Calculated properties

r²SCAN predicts that Ni impurity in NbN in No. 187 (rich limits set by the pure elements or spontaneous vacancies, ignoring other compounds) (remark: this method missed its lab check) has an equilibrium activation energy for diffusion by the Nb vacancy mechanism, relative to its most stable site (Nb-rich limit) of 5.52 eV, an equilibrium activation energy for diffusion by the N vacancy mechanism, relative to its most stable site (Nb-rich limit) of 5.16 eV, an equilibrium activation energy for diffusion by the Nb vacancy mechanism, relative to its most stable site (N-rich limit) of 2.86 eV and an equilibrium activation energy for diffusion by the N vacancy mechanism, relative to its most stable site (N-rich limit) of 13.14 eV.
optB86b-vdW on r2SCAN geometries predicts that Cd impurity in Nb$_{2}$N in No. 162 (rich limits set by the pure elements or spontaneous vacancies, ignoring other compounds) (remark: the same calculation in r2SCAN missed its lab check) has an equilibrium activation energy for diffusion by the Nb vacancy mechanism, relative to its most stable site (Nb-rich limit) of 6.07 eV and an equilibrium activation energy for diffusion by the Nb vacancy mechanism, relative to its most stable site (N-rich limit) of 4.49 eV.
optB86b-vdW on r2SCAN geometries gives Si impurity in NbC in No. 225 (rich limits set by the pure elements or spontaneous vacancies, ignoring other compounds) (remark: the same calculation in r2SCAN missed its lab check; this route is in doubt) an equilibrium activation energy for diffusion by the Nb vacancy mechanism, relative to its most stable site (Nb-rich limit) of 7.44 eV, an equilibrium activation energy for diffusion by the C vacancy mechanism, relative to its most stable site (Nb-rich limit) of 3.41 eV, an equilibrium activation energy for diffusion by the Nb vacancy mechanism, relative to its most stable site (C-rich limit) of 7.31 eV and an equilibrium activation energy for diffusion by the C vacancy mechanism, relative to its most stable site (C-rich limit) of 3.79 eV.
r²SCAN predicts that dissolved Cr in Nb4N3 in I4/mmm (rich limits set by the pure elements or spontaneous vacancies, ignoring other compounds) (remark: this method missed its lab check) has an equilibrium activation energy for diffusion by the Nb vacancy mechanism, relative to its most stable site (Nb-rich limit) of 4.94 eV and an equilibrium activation energy for diffusion by the Nb vacancy mechanism, relative to its most stable site (N-rich limit) of 3.31 eV.